Calculated properties

HSE06 gives Pt substituting for Pd in Y3PdAg2 (P-3m1) (1 in 6) a density of states N(E) averaged over approximately EF ± 0.4 eV of 0.551 states/eV per atom. r²SCAN gives BaSrMg10Ni4 (C2/m) a density of states N(E) averaged over approximately EF ± 0.4 eV of 0.558 states/eV per atom and a BaMg5Ni2–SrMg5Ni2 mixing energy (Immm endmembers as reference) of 1.253 meV atom⁻¹. SOGGA predicts that LaPt2B2C (lanthanum platinum borocarbide) (I4/mmm) has a density of states N(E) averaged over approximately EF ± 0.4 eV of 0.367 states/eV per atom. HSE06 predicts that a neutral K vacancy (9-fold site) in Ag2K3F7 (Ccce) (simulation box of 24 atoms) has a density of states N(E) averaged over approximately EF ± 0.4 eV of 0.156 states/eV per atom. PBEsol gives GaZnFe4C2 (P-6m2) a density of states N(E) averaged over approximately EF ± 0.4 eV of 0.753 states/eV per atom, a spin polarisation in the vicinity of the Fermi level of -49.88 % and a maximum local spin moment of 1.333 μ_B. optB88-vdW gives Sn on the Po site in Hg2PoTe (P4/mmm) (1 of 8 replaced) a density of states N(E) averaged over approximately EF ± 0.4 eV of 0.555 states/eV per atom. r²SCAN gives a neutral Rh vacancy (next to 3 Rh and 5 Zn) in Zn5Rh5Sr2 (Pmmm) (simulation box of 24 atoms) a density of states N(E) averaged over approximately EF ± 0.4 eV of 0.523 states/eV per atom. PBEsol predicts that V substituting for Mn in Mn2CoNi9 (P4/mmm) (1 in 8) has a density of states N(E) averaged over approximately EF ± 0.4 eV of 1.134 states/eV per atom, a spin polarisation in the vicinity of the Fermi level of -28.29 %, a net spin magnetic moment per cell of 48.61 μ_B and a maximum local spin moment of 3.269 μ_B.